DFT results

[SOGGA] tetragonal MnFePtNi3 (No. 99): magnetic moment = 1.37 Bohr magnetons per atom
[DFT-PBEsol] HfMoSn2Se8 (C2/m), sheet, 1 layer (remark: not the ground state): magnetic moment = 0.00 Bohr magnetons per atom
[BEEF-vdW] tetragonal CrSnO4 (No. 119): magnetic moment = 0.33 Bohr magnetons per atom
[MS1] monoclinic Hf2TaNbCr2N6 (No. 5): magnetic moment = 0.38 Bohr magnetons per atom
[DFT-PBEsol] tetragonal RhCo2Ni (No. 99): magnetic moment = 1.12 Bohr magnetons per atom
[DFT-HSE06] hexagonal VSn2 (No. 180), (0001) surface, 9.7 Å film: magnetic moment = 0.80 Bohr magnetons per atom
[LDA+U] TiVO4 (I41md), (100) surface, 9.7 Å film: magnetic moment = 0.17 Bohr magnetons per atom
[DFT-HSE06] hexagonal Zr2NiZn3 (No. 194), (10-10) surface, 8.8 Å film: magnetic moment = 0.35 Bohr magnetons per atom